Relaxed structures from a DFT study of these cases:
- C on N's site with added H near the interface of Al2O3 on GaN(0001)
- C on N's site near the interface of Al2O3 on GaN(0001)

They can include metastable forms and reference structures, such as a clean host or a free molecule. Learned potentials proposed many of the starting structures, and made any amorphous part.

A periodic cell (Al52CGa75H5N74O79, charge +1, net moment 1 μB), relaxed in HSE06:
286
Lattice="11.4785 0 0 -0.4415 11.47 0 -0.3313 -0.3754 23.6772" pbc="T T T"
N 7.858 5.498 0.041
N 0.794 10.091 0.037
N 8.739 2.456 0.111
N 2.526 4.005 0.079
N 10.953 4.787 0.127
N 6.54 0.173 0.234
N 0.335 1.686 0.186
N 4.751 6.268 0.161
N 6.963 8.556 0.153
N 3.907 9.368 0.18
N 1.683 7.064 0.261
N 10.042 7.835 0.288
N 9.156 10.89 0.281
Ga 5.16 1.484 0.665
Ga 2.158 2.188 0.68
Ga 7.356 3.738 0.666
Ga 4.32 4.471 0.728
Ga 2.546 10.627 0.733
Ga 8.3 0.73 0.846
Ga 10.473 3.004 0.753
Ga 1.225 5.242 0.791
Ga 9.571 6.009 0.787
Ga 6.556 6.753 0.764
Ga 3.489 7.578 0.798
Ga 0.336 8.364 0.819
Ga 5.669 9.83 0.82
Ga 10.965 11.337 0.792
Ga 8.684 9.087 0.879
N 5.186 1.443 2.662
N 2.112 2.19 2.658
N 10.5 2.964 2.711
N 7.401 3.729 2.673
N 4.323 4.494 2.698
N 9.606 6.022 2.744
N 6.533 6.79 2.729
N 3.451 7.57 2.74
N 2.542 10.621 2.705
N 10.954 11.377 2.739
N 8.29 0.691 2.776
N 1.231 5.263 2.759
N 0.348 8.341 2.758
N 8.726 9.091 2.807
N 5.652 9.857 2.76
Ga 3.437 0.931 3.333
Ga 5.649 3.213 3.322
Ga 2.579 3.952 3.292
Ga 10.913 4.741 3.335
Ga 4.769 6.277 3.344
Ga 1.685 7.079 3.334
Ga 6.51 0.187 3.361
Ga 0.353 1.696 3.35
Ga 8.724 2.481 3.365
Ga 7.836 5.499 3.354
Ga 10.057 7.805 3.385
Ga 6.959 8.571 3.399
Ga 3.876 9.364 3.362
Ga 0.797 10.12 3.394
Ga 9.179 10.884 3.394
N 6.518 0.183 5.313
N 3.424 0.934 5.3
N 0.348 1.694 5.316
N 8.742 2.468 5.325
N 5.648 3.222 5.289
N 2.58 3.95 5.281
N 10.934 4.737 5.319
N 7.851 5.513 5.311
N 4.761 6.291 5.305
N 1.68 7.059 5.304
N 10.07 7.798 5.344
N 6.971 8.587 5.346
N 3.87 9.359 5.319
N 0.787 10.104 5.345
N 9.187 10.878 5.346
Ga 1.26 5.238 5.627
Ga 5.188 1.447 5.944
Ga 4.341 4.503 5.92
Ga 6.536 6.797 5.947
Ga 3.449 7.574 5.942
Ga 11.389 -0.087 5.989
Ga 8.287 0.676 5.959
Ga 2.102 2.184 5.97
Ga 10.503 2.948 5.986
Ga 7.409 3.733 5.952
Ga 9.601 6.022 5.974
Ga 0.345 8.327 5.978
Ga 8.748 9.089 5.975
Ga 5.641 9.872 5.952
Ga 2.549 10.629 5.971
H 0.625 5.961 7.327
N -0.077 -0.095 7.947
N 8.282 0.654 7.913
N 5.166 1.455 7.893
N 2.081 2.224 7.931
N 10.479 2.917 7.945
N 7.404 3.736 7.903
N 4.317 4.523 7.862
N 9.579 6.01 7.927
N 6.535 6.82 7.891
N 3.458 7.607 7.896
N 0.358 8.302 7.945
N 8.774 9.082 7.927
N 5.642 9.889 7.9
N 2.529 10.639 7.923
C 1.111 5.291 8.05
Ga 5.631 3.233 8.508
Ga 4.777 6.309 8.497
Ga 6.981 8.62 8.519
Ga 3.887 9.401 8.545
Ga 6.505 0.205 8.557
Ga 3.418 0.943 8.587
Ga 0.334 1.67 8.641
Ga 8.705 2.428 8.55
Ga 2.601 3.985 8.552
Ga 7.816 5.528 8.566
Ga 10.061 7.773 8.602
Ga 0.787 10.102 8.621
Ga 9.189 10.874 8.582
Ga 10.786 4.682 8.666
Ga 1.768 7.201 8.667
N 5.616 3.261 10.43
N 4.774 6.326 10.416
N 6.983 8.672 10.449
N 6.473 0.253 10.502
N 3.385 0.934 10.536
N 8.724 2.449 10.484
N 2.586 3.989 10.499
N 7.798 5.534 10.526
N 3.848 9.383 10.481
N 9.212 10.884 10.527
N 0.333 1.636 10.632
N 10.834 4.728 10.616
N 1.701 7.042 10.596
N 10.065 7.746 10.55
N 0.797 10.017 10.579
Ga 1.196 5.213 11.015
Ga 7.378 3.718 11.059
Ga 4.369 4.563 11.084
Ga 6.507 6.877 11.082
Ga 3.51 7.6 11.116
Ga 8.766 9.11 11.102
Ga 5.629 9.93 11.075
Ga 8.267 0.666 11.179
Ga 5.136 1.527 11.172
Ga 2.111 2.22 11.209
Ga 10.451 2.905 11.186
Ga 2.532 10.62 11.215
Ga 9.508 6.023 11.308
Ga 0.317 8.248 11.285
Ga -0.519 11.269 11.306
H 8.306 0.613 12.717
O 1.094 5.036 12.843
O 6.585 7.405 12.839
O 4.778 1.949 12.939
O 7.307 3.369 12.876
O 4.761 4.783 12.922
O 3.889 7.516 12.904
O 9.079 8.962 12.926
O 5.32 10.004 12.883
O 1.833 2.469 13.041
O 10.385 2.993 13.106
O -0.246 10.704 13.095
O 2.55 10.834 13.092
O 9.019 6.14 13.153
O 0.224 7.849 13.172
Al 8.14 7.683 13.68
Al 5.596 3.307 13.754
Al 0.504 3.595 13.803
Al 5.3 8.397 13.823
Al 8.704 2.908 13.909
Al 4.037 6.077 13.929
Al 0.838 6.378 13.957
Al 4.152 10.903 13.954
Al 10.566 9.206 14.088
Al 1.127 11.132 14.317
Al 2.843 2.396 14.522
O 8.652 1.33 14.754
O -0.29 5.231 14.834
O 2.435 6.199 14.763
Al 9.333 5.746 14.934
O 6.968 8.631 14.86
O 5.533 0.481 15.01
O 4.122 3.588 15.002
O 4.253 9.431 14.985
O 5.089 6.873 15.067
O 9.639 7.634 15.111
O 3.051 0.738 15.208
O 0.422 0.779 15.187
O 6.662 2.98 15.223
O 8.966 4.031 15.192
O 0.702 9.616 15.236
O 9.443 10.256 15.22
Al 10.147 0.512 15.375
O 1.361 3.139 15.356
Al 7.024 1.173 15.593
O 7.525 5.953 15.675
Al 7.966 9.647 15.947
Al 6.503 7.333 16.137
Al 7.456 4.229 16.298
Al 4.504 0.844 16.502
Al 2.428 6.498 16.51
Al 0.629 1.986 16.642
Al -0.154 5.083 16.639
O 7.255 11.099 16.557
Al 4.338 3.958 16.733
Al 4.071 9.166 16.673
O 10.33 1.471 16.834
O 2.592 8.221 16.848
O 0.745 6.53 16.871
Al 0.968 9.075 16.891
O 9.732 5.832 16.963
Al 9.61 7.614 17.035
O 7.966 8.285 17.089
O 6.149 1.441 17.204
O 3.81 2.364 17.285
O 5.914 4.518 17.373
O 3.222 5.214 17.417
O 5.326 8.06 17.36
O 10.758 8.904 17.443
O 0.016 3.577 17.512
O 3.977 10.761 17.467
O 8.504 3.828 17.778
Al 9.549 2.462 18.03
Al 7.143 0.367 18.076
O 1.508 1.406 18.132
O 1.544 9.85 18.472
Al 9.059 5.361 18.704
O 8.494 1.184 18.754
Al 3.285 2.32 18.97
O 9.691 7.215 19.005
Al 5.066 7.685 19.074
Al 10.274 9.32 19.121
Al 1.531 -0.022 19.206
Al 5.884 4.64 19.2
O 5.906 10.798 19.253
O -0.633 11.033 19.312
Al 0.307 3.474 19.384
O 2.132 3.681 19.368
Al 2.923 5.325 19.377
O 4.642 6.017 19.427
O 3.739 8.819 19.432
O 8.684 10.126 19.377
Al 4.089 10.658 19.362
O 10.554 2.207 19.499
O 10.702 4.962 19.46
O 1.664 6.647 19.454
O 3.387 0.605 19.605
Al 9.858 0.51 19.684
O 4.798 3.277 19.673
O 7.529 5.205 19.709
Al 1.934 8.45 19.651
Al -0.204 6.67 19.82
O 6.491 8.105 19.947
Al 7.111 9.694 19.873
O 0.105 8.506 20.085
O 1.578 -0.282 21.138
O 6.729 2.099 21.346
O 0.531 3.625 21.316
O 3.039 5.143 21.306
O 3.975 10.627 21.324
O 9.317 0.636 21.416
Al 5.235 2.944 21.547
O 5.801 4.773 21.533
O 2.033 8.651 21.471
O 3.403 2.287 21.557
O 8.958 3.861 21.591
Al 7.597 5.131 21.645
O 10.778 6.321 21.562
O 7.239 9.76 21.643
Al 3.162 0.457 21.668
O 8.015 6.92 21.73
O 4.827 7.646 21.746
O 10.027 9.265 21.749
Al 0.473 9.594 21.762
Al 8.341 2.137 21.899
Al 2.233 3.645 21.854
Al 10.603 4.523 21.911
Al 6.628 8.072 21.889
Al 4.478 5.9 21.972
Al 3.66 9.008 21.998
Al 9.622 7.529 22.137
Al 8.763 10.48 22.136
H -0.022 1.285 22.844
H 6.245 -0.234 22.892
H 1.345 6.71 22.919
N 3.094 0.51 23.649
N 5.262 2.863 23.651

A periodic cell (Al52CGa75H5N74O79, charge +2), relaxed in HSE06:
286
Lattice="11.4785 0 0 -0.4415 11.47 0 -0.3313 -0.3754 23.6772" pbc="T T T"
N 7.854 5.499 0.046
N 0.791 10.09 0.04
N 8.735 2.458 0.115
N 2.524 4.005 0.07
N 10.948 4.787 0.12
N 6.536 0.173 0.237
N 0.331 1.687 0.187
N 4.747 6.268 0.166
N 6.96 8.556 0.157
N 3.903 9.367 0.18
N 1.68 7.065 0.255
N 10.038 7.835 0.292
N 9.152 10.893 0.283
Ga 5.155 1.484 0.661
Ga 2.154 2.192 0.674
Ga 7.35 3.74 0.662
Ga 4.311 4.472 0.726
Ga 2.542 10.626 0.728
Ga 8.297 0.733 0.844
Ga 10.471 3.009 0.75
Ga 1.22 5.243 0.778
Ga 9.569 6.008 0.784
Ga 6.552 6.753 0.762
Ga 3.482 7.579 0.797
Ga 0.334 8.362 0.817
Ga 5.664 9.83 0.816
Ga 10.962 11.338 0.788
Ga 8.68 9.089 0.876
N 5.185 1.44 2.664
N 2.111 2.189 2.659
N 10.501 2.965 2.713
N 7.399 3.728 2.676
N 4.319 4.491 2.701
N 1.232 5.259 2.742
N 9.609 6.017 2.745
N 6.531 6.787 2.732
N 3.445 7.566 2.744
N 2.541 10.618 2.704
N 10.953 11.374 2.739
N 8.288 0.691 2.779
N 0.35 8.334 2.76
N 8.725 9.09 2.808
N 5.649 9.855 2.761
Ga 3.435 0.928 3.327
Ga 0.352 1.694 3.346
Ga 5.647 3.211 3.318
Ga 2.566 3.956 3.3
Ga 10.928 4.744 3.343
Ga 7.84 5.497 3.349
Ga 4.766 6.274 3.342
Ga 1.679 7.06 3.347
Ga 6.509 0.183 3.357
Ga 8.727 2.481 3.362
Ga 10.058 7.802 3.379
Ga 6.959 8.568 3.395
Ga 3.873 9.358 3.36
Ga 0.796 10.112 3.39
Ga 9.18 10.882 3.389
N 6.518 0.181 5.313
N 3.426 0.927 5.296
N 0.346 1.69 5.314
N 8.744 2.466 5.326
N 5.651 3.218 5.288
N 2.583 3.94 5.279
N 10.947 4.735 5.312
N 7.851 5.511 5.31
N 4.76 6.289 5.306
N 1.679 7.044 5.308
N 10.069 7.796 5.342
N 6.97 8.585 5.345
N 3.869 9.354 5.319
N 0.785 10.101 5.342
N 9.185 10.875 5.345
Ga 1.274 5.224 5.765
Ga 5.185 1.445 5.94
Ga 7.409 3.734 5.949
Ga 4.335 4.5 5.915
Ga 6.532 6.796 5.944
Ga 3.437 7.57 5.95
Ga 11.387 -0.088 5.987
Ga 8.287 0.678 5.957
Ga 2.102 2.179 5.965
Ga 10.507 2.958 5.982
Ga 9.607 6.015 5.963
Ga 0.348 8.321 5.981
Ga 8.747 9.087 5.972
Ga 5.637 9.87 5.952
Ga 2.545 10.624 5.969
H 0.47 5.875 7.324
N -0.077 -0.1 7.945
N 8.287 0.653 7.911
N 5.169 1.451 7.888
N 2.084 2.2 7.925
N 10.486 2.921 7.946
N 7.405 3.734 7.9
N 4.305 4.517 7.859
N 9.595 6.005 7.924
N 6.539 6.814 7.89
N 3.449 7.606 7.901
N 0.352 8.318 7.944
N 8.773 9.077 7.924
N 5.641 9.886 7.899
N 2.531 10.634 7.92
C 1.136 5.328 8.006
Ga 5.628 3.23 8.508
Ga 2.562 3.979 8.521
Ga 4.772 6.304 8.498
Ga 6.984 8.613 8.522
Ga 3.885 9.384 8.549
Ga 6.511 0.199 8.559
Ga 3.424 0.932 8.59
Ga 0.339 1.66 8.645
Ga 8.714 2.426 8.553
Ga 7.828 5.521 8.569
Ga 10.073 7.771 8.605
Ga 0.793 10.091 8.626
Ga 9.195 10.866 8.586
Ga 10.827 4.68 8.679
Ga 1.734 7.124 8.653
N 5.62 3.261 10.424
N 4.779 6.326 10.413
N 6.986 8.672 10.447
N 6.481 0.254 10.497
N 3.389 0.934 10.533
N 8.73 2.446 10.482
N 2.582 3.993 10.477
N 7.804 5.534 10.524
N 3.854 9.387 10.479
N 9.22 10.88 10.526
N 0.336 1.633 10.629
N 10.84 4.728 10.617
N 1.71 7.056 10.607
N 10.071 7.744 10.55
N 0.801 10.018 10.581
Ga 1.202 5.231 11.019
Ga 7.38 3.72 11.062
Ga 4.362 4.563 11.08
Ga 6.506 6.878 11.091
Ga 3.501 7.606 11.12
Ga 8.767 9.11 11.113
Ga 5.629 9.932 11.083
Ga 8.27 0.669 11.184
Ga 5.137 1.529 11.174
Ga 2.112 2.228 11.208
Ga 10.455 2.91 11.197
Ga 2.533 10.621 11.225
Ga 9.512 6.027 11.32
Ga 0.324 8.25 11.299
Ga -0.516 11.271 11.322
H 8.32 0.596 12.719
O 1.096 5.039 12.842
O 6.598 7.41 12.84
O 4.78 1.949 12.933
O 7.31 3.363 12.87
O 4.767 4.782 12.912
O 3.909 7.522 12.899
O 9.085 8.962 12.928
O 5.324 10.015 12.885
O 1.837 2.472 13.033
O 10.387 2.995 13.107
O -0.242 10.707 13.1
O 2.551 10.828 13.092
O 9.027 6.139 13.154
O 0.223 7.848 13.175
Al 8.149 7.684 13.694
Al 5.597 3.304 13.756
Al 0.507 3.602 13.808
Al 5.309 8.406 13.83
Al 8.703 2.911 13.917
Al 4.052 6.081 13.923
Al 0.847 6.381 13.963
Al 4.15 10.912 13.962
Al 10.571 9.206 14.103
Al 1.132 11.125 14.333
Al 2.847 2.391 14.517
O 8.657 1.327 14.748
O -0.279 5.229 14.837
O 2.451 6.197 14.752
Al 9.342 5.747 14.943
O 6.972 8.638 14.861
O 5.54 0.49 15.008
O 4.129 3.581 14.995
O 4.262 9.438 14.986
O 5.097 6.876 15.066
O 9.634 7.637 15.11
O 3.064 0.727 15.195
O 0.432 0.772 15.207
O 6.674 2.983 15.214
O 8.968 4.036 15.193
O 0.698 9.6 15.236
O 9.445 10.263 15.223
O 1.372 3.133 15.347
Al 10.155 0.52 15.383
Al 7.032 1.175 15.594
O 7.533 5.961 15.677
Al 7.968 9.654 15.949
Al 6.507 7.339 16.142
Al 7.455 4.236 16.295
Al 4.513 0.849 16.503
Al 2.448 6.513 16.497
Al 0.636 2.006 16.649
Al -0.132 5.116 16.644
O 7.257 11.105 16.56
Al 4.33 3.96 16.727
Al 4.083 9.178 16.675
O 10.33 1.514 16.824
O 0.75 6.594 16.82
O 2.615 8.227 16.847
Al 0.963 9.028 16.886
O 9.746 5.837 16.963
Al 9.601 7.617 17.044
O 7.961 8.292 17.092
O 6.154 1.451 17.203
O 3.806 2.364 17.278
O 5.908 4.522 17.362
O 3.207 5.213 17.411
O 5.331 8.066 17.362
O 10.746 8.908 17.444
O 0.067 3.614 17.514
O 3.985 10.77 17.471
O 8.499 3.838 17.777
Al 9.523 2.461 18.035
Al 7.135 0.368 18.078
O 1.514 1.417 18.14
O 1.536 9.838 18.466
Al 9.056 5.365 18.708
O 8.489 1.18 18.758
Al 3.273 2.316 18.961
O 9.682 7.209 19.007
Al 5.064 7.687 19.074
Al 10.278 9.335 19.117
Al 1.534 -0.027 19.198
Al 5.878 4.641 19.188
O 5.906 10.799 19.258
O -0.633 11.045 19.304
Al 0.308 3.479 19.38
O 2.137 3.682 19.387
Al 2.917 5.33 19.376
O 4.637 6.018 19.42
O 1.649 6.648 19.44
O 3.738 8.821 19.44
O 8.688 10.131 19.392
Al 4.091 10.658 19.367
O 10.547 2.218 19.488
O 10.694 4.962 19.473
O 3.385 0.601 19.606
Al 1.929 8.451 19.65
Al 9.86 0.517 19.688
O 4.798 3.275 19.666
O 7.52 5.206 19.708
Al -0.215 6.675 19.828
Al 7.111 9.695 19.876
O 6.488 8.106 19.95
O 0.096 8.51 20.088
O 1.576 -0.287 21.136
O 0.524 3.62 21.316
O 3.032 5.154 21.306
O 3.974 10.627 21.329
O 9.319 0.643 21.42
O 6.721 2.092 21.355
Al 5.228 2.945 21.532
O 5.794 4.771 21.539
O 2.027 8.644 21.472
O 3.405 2.286 21.559
O 8.948 3.861 21.591
Al 7.589 5.131 21.637
O 10.774 6.326 21.569
O 7.235 9.761 21.648
Al 3.159 0.457 21.661
O 8.01 6.919 21.735
Al 2.23 3.646 21.836
O 4.825 7.645 21.751
O 10.025 9.267 21.76
Al 0.469 9.592 21.76
Al 8.336 2.139 21.899
Al 10.596 4.523 21.898
Al 6.625 8.072 21.886
Al 4.473 5.9 21.973
Al 3.656 9.005 21.992
Al 9.616 7.532 22.139
Al 8.76 10.482 22.134
H -0.028 1.289 22.845
H 6.241 -0.233 22.894
H 1.343 6.718 22.914
N 3.09 0.51 23.651
N 5.259 2.863 23.659
